DFT results

| crystal | system | theory | remark | bonded N–C distance [Å] | bonded N–Sn distance [Å] | vertical distance above the highest heavy atom of the adsorbate-free surface [Å] |
|---|---|---|---|---|---|---|
| (101) surface of α-cristobalite SiO₂ with a single-silanol density of 4.9 nm⁻² | N atom (in C4H12N2Sn; bonded to 2 C and Sn) of the adsorbed product of the step O-Sn(NMe2)3* + H → O-Sn(NMe2)2* + HNMe2 (earlier: Sn(NMe2)4 binds at O-H and loses NMe2 as HNMe2), adsorbed at an areal density of 0.61/nm² | r²SCAN+rVV10 | the product may have lower forms | 1.44 | 2.14 | 2.4 |